DFT results

intergranular tungsten diffusion along the Σ3(111)[1-10] symmetrical tilt boundary in fcc iridium | PBEsol (remark: the same calculation in r2SCAN missed its lab check) | energy of the substitutional W above the most stable state of W there 0.00 eV | energy of the pair of substitutional W and a vacancy on Ir sites above the most stable state of W there 1.41 eV